Computed values

At the DFT (r2SCAN) level, cubic Y3S4 [Pm-3m] shows a magnetic moment of 0.00 Bohr magnetons per atom.
According to DFT (r2SCAN), Re6IrB3 [P63mc] has a magnetic moment of 0.00 Bohr magnetons per atom.
At the DFT (r2SCAN) level, orthorhombic Be2PH [Cmcm] shows a magnetic moment of 0.00 Bohr magnetons per atom.
According to DFT (r2SCAN), Y2Zr2O7 [Fd-3m] has a magnetic moment of 0.00 Bohr magnetons per atom.
According to r2SCAN+U, rhombohedral BiCrO3 [R3c] has a magnetic moment of 0.00 Bohr magnetons per atom. Experiment gives BiCrO3 (C2/c) a saturation moment per atom of 0.01 μB (in a saturating field, approximate weak net moment of antiferromagnet, below 120 K).
According to DFT (r2SCAN), orthorhombic Ge3SiO8 [Cmmm] has a magnetic moment of 0.00 Bohr magnetons per atom.
At the r2SCAN+rVV10 level, trigonal Cs14Rb4O7 [P-3] shows a magnetic moment of 0.00 Bohr magnetons per atom.
At the optB86b-vdW level, Li2H [R-3m] shows a magnetic moment of 0.00 Bohr magnetons per atom.
At the DFT (r2SCAN) level, monoclinic KHgSbTe3 [P2_1/c] shows a magnetic moment of 0.00 Bohr magnetons per atom.
At the DFT (r2SCAN) level, orthorhombic K3LiSi4 [Pnma] shows a magnetic moment of 0.00 Bohr magnetons per atom.
According to r2SCAN+rVV10, 2H-MoS2 [P63/mmc] has a magnetic moment of 0.00 Bohr magnetons per atom.
According to r2SCAN+U, double perovskite Ca2FeWO6 has a magnetic moment of 0.00 Bohr magnetons per atom.
At the DFT (r2SCAN) level, Sr2Mg2Cu3Zn12 [R-3m] shows a magnetic moment of 0.00 Bohr magnetons per atom.
According to r2SCAN+rVV10, cubic Li2InSb [Fm-3m] has a magnetic moment of 0.00 Bohr magnetons per atom.
At the DFT (r2SCAN) level, tetragonal HgSnAs2 [I-42d] shows a magnetic moment of 0.00 Bohr magnetons per atom.
According to hybrid DFT (HSE06), orthorhombic Ca3Si2C2 [Cmcm] has a magnetic moment of 0.00 Bohr magnetons per atom.
At the DFT (r2SCAN) level, Ta6PtAl [Pm-3] shows a magnetic moment of 0.00 Bohr magnetons per atom.
At the DFT (r2SCAN) level, trigonal Ti2Nb [P-3m1] shows a magnetic moment of 0.00 Bohr magnetons per atom.
According to r2SCAN+U, rhombohedral Cu3FeTa3O12 [R-3] (remark: the magnetic order is undecided) has a magnetic moment of 0.11 Bohr magnetons per atom.
At the DFT (PBEsol) level, K2HfTe2Cl [P-3m1] shows a magnetic moment of 0.00 Bohr magnetons per atom.
According to optB88-vdW, MoTeSe [R3m] has a magnetic moment of 0.00 Bohr magnetons per atom.
At the DFT (r2SCAN) level, rhombohedral Zr2BeBN [R-3m] shows a magnetic moment of 0.00 Bohr magnetons per atom.
At the DFT (r2SCAN) level, monoclinic BaLaC4 [C2/m] shows a magnetic moment of 0.00 Bohr magnetons per atom.
According to DFT (PBEsol), monoclinic Cs2Te2Se [Cc] has a magnetic moment of 0.00 Bohr magnetons per atom.